HgSbAs in P3m1, trigonal, substitutional Ga impurity at the Sb site, 1/9 substitution; HSE06 (remark: doubtful); average DOS within approximately ±0.4 eV of the Fermi level 0.208 states/eV per atom
Ga6Al2N3As5 in P1, C substituting for N (site 2 of 3), 1 in 6; HSE06 (remark: doubtful: it includes the strain energy of another functional's geometry); ΔE_sub 1.97 eV
Cu4Sn3Pb5 in P-43m; SOGGA (remark: doubtful); average DOS within approximately ±0.4 eV of the Fermi level 0.560 states/eV per atom; enthalpy of mixing ΔH_mix from the Fm-3m end members CuSn2 and CuPb2 13.02 meV per atom
sodium magnesium tin selenide Na2MgSnSe4 in I-4, tetragonal, substitutional Li impurity at the Na site (site 1 of 2), 1/8 substitution; HSE06 (remark: doubtful: it relaxed to a cell whose proportions differ from the given one's by over 8%); calculated largest gap near E_F 2.814 eV; calculated energy separation between the highest filled and lowest empty states 2.814 eV
Ca3WN3 in P63/m, (0001) surface, 12.5 Å film; PBEsol; mean NN distance 2.073 Å; film thickness (nucleus to nucleus) 10.25 Å; separation of the closest pair of atoms 1.854 Å
Cd7Se3Te4 in R3m, rhombohedral, substitutional Cl impurity at the Te site (site 2 of 4), 1/12 substitution; HSE06; calculated largest gap near E_F 0.583 eV; calculated energy separation between the highest filled and lowest empty states 0.000 eV
calcium rhodium silicide CaRhSi in P4/nmm, tetragonal; r2SCAN+rVV10; average DOS within approximately ±0.4 eV of the Fermi level 0.478 states/eV per atom
Mg2CuF8 in C2/m; PBEsol; length of lattice vector a 8.963 Å; length of lattice vector b 6.640 Å; length of lattice vector c 4.110 Å; density 3.610 g/cm³; mean NN distance 1.902 Å; cell angle beta (conventional cell) 96.55 deg